Calculated properties

Task: estimate the transition-state theory on optB88-vdW//r2SCAN+rVV10 (no better than guessing on published processes) result for the initial uptake of AlCl3 after the inhibitor aniline (100 Pa; a full layer wherever it stays) on bare W(110) vs. amorphous Si3N4, NH2 and NH densities 4.3 and 4.3 nm⁻² (P_prec = 10 Pa) (remark: r2SCAN+rVV10 missed its lab check on sticking probabilities; first steps on ideal surfaces, not a film's selectivity; one patch of a glass that a learned potential made; the slab has a lower form; this approach missed its lab check on selectivity; uptake on Si3N4 may be too high; uptake on W(110) may be too high).
Answer: log10 of the relative uptake rate on W(110) versus Si3N4 at 150 °C 0.0, log10 of the relative uptake rate on W(110) versus Si3N4 at 250 °C 0.0 and log10 of the relative uptake rate on W(110) versus Si3N4 at 350 °C 0.0